{"formula": "Rb2HCl", "sg": "P4/mbm", "xc": "PET-OMAD-S (machine-learned potential)", "cell volume per atom [Å³/atom]": 27}
{"formula": "Cd2SSe", "sg": "P-4m2", "xc": "PET-OMat-S (machine-learned potential)", "cell volume per atom [Å³/atom]": 28}
{"formula": "Ba3PBi", "sg": "P-6m2", "xc": "PET-OMat-S (machine-learned potential)", "cell volume per atom [Å³/atom]": 50}
{"formula": "MnLu2O4", "sg": "P4/ncc", "xc": "PBE+U", "cell volume per atom [Å³/atom]": 13}